Calculated properties

When Sn3Ge4C (#156) (uniaxial [0001] strain of +2%, laterally clamped) is calculated with DFT-r2SCAN, the lowest optical-branch frequency at the BZ center (negative for an imaginary mode) is 38.57 1/cm.
We ran DFT-PBEsol on HfPdIn (#63) and found that its lowest optical-branch frequency at the BZ center (negative for an imaginary mode) is 58.99 1/cm, its λ_e-ph is 0.613 and its average distance an electron travels between collisions at 300 K is 3.708 nm.
When MnIn (#191) (+2% uniaxial deformation along [11-20]) is calculated with DFT-PBEsol, the lowest optical-branch frequency at the BZ center (negative for an imaginary mode) is 37.17 1/cm.
When chalcostibite CuSbS2 is calculated with SevenNet-0+D3(BJ) (machine-learned potential), the lowest optical-branch frequency at the BZ center (negative for an imaginary mode) is 27.25 1/cm.
We ran DFT-PBEsol on Al3BN2P2 (P3m1) and found that its lowest optical-branch frequency at the BZ center (negative for an imaginary mode) is 86.54 1/cm.
We ran DFT-r2SCAN on wurtzite GaN (#186) (+2.4% uniaxial deformation along [1-100]) and found that its lowest optical-branch frequency at the BZ center (negative for an imaginary mode) is 139.6 1/cm, its lattice thermal conductivity (κ_xx + κ_yy + κ_zz)/3 at 300 K is 208.4 W/(m K), its 300 K lattice thermal conductivity (LTC) transverse to the c axis is 208.2 W/(m K), its lattice thermal conductivity κ_L along c at 300 K is 208.7 W/(m K) and its direction-averaged lattice contribution to the thermal conductivity at 300 K with every element isotopically pure is 286.8 W/(m K). Experimentally, GaN (P63mc) has a thermal conductivity of 2 W/(cm K) (single crystal, 1e+18 carriers per cm³, in the basal plane, 298 K, n-type, laser flash). Experimentally, unstrained GaN (P63mc) has a thermal conductivity of 2 W/(cm K), or 200 W/(m K) (300 K) and a thermal conductivity of 200 W/(m K) (along c).
We ran SevenNet-0 (machine-learned potential) on Ta2AsP (#44) and found that its lowest optical-branch frequency at the BZ center (negative for an imaginary mode) is 94.40 1/cm.
When In2GaSb3 (#119) is calculated with DFT (LDA), the lowest optical-branch frequency at the BZ center (negative for an imaginary mode) is 39.00 1/cm.
We ran SevenNet-l3i5 (machine-learned potential) on Ni2AlSi (#225) (using the Ru2AlSi cell parameters) and found that its lowest optical-branch frequency at the BZ center (negative for an imaginary mode) is -45.13 1/cm.
We ran DFT-PBEsol on VAuGa (P-62m) (remark: not the ground state) and found that its lowest optical-branch frequency at the BZ center (negative for an imaginary mode) is 55.03 1/cm.
When Y3LuCo4 (#8) (under 5 GPa) is calculated with DFT-PBEsol, the lowest optical-branch frequency at the BZ center (negative for an imaginary mode) is 90.51 1/cm.
When PtCoO2 delafossite is calculated with PET-OMat-S (machine-learned potential), the lowest optical-branch frequency at the BZ center (negative for an imaginary mode) is 156.3 1/cm.
When Ti3Mo (#71) is calculated with DFT-PBEsol, the lowest optical-branch frequency at the BZ center (negative for an imaginary mode) is 84.20 1/cm.
When Ba2HFI2 (P-4m2) (+0.8% uniaxial strain along [110]) is calculated with DFT-PBEsol, the lowest optical-branch frequency at the BZ center (negative for an imaginary mode) is 64.11 1/cm, the mean high-frequency relative permittivity is 4.369 and the mean long-wavelength refractive index is 2.090.
We ran DFT-PBEsol on Ag3PdNi (#10) (under 4 GPa) and found that its lowest optical-branch frequency at the BZ center (negative for an imaginary mode) is 49.14 1/cm.
We ran PET-OMat-S (machine-learned potential) on BaRu2C2 (#139) (using the BaFe2C2 cell parameters) and found that its lowest optical-branch frequency at the BZ center (negative for an imaginary mode) is 93.80 1/cm.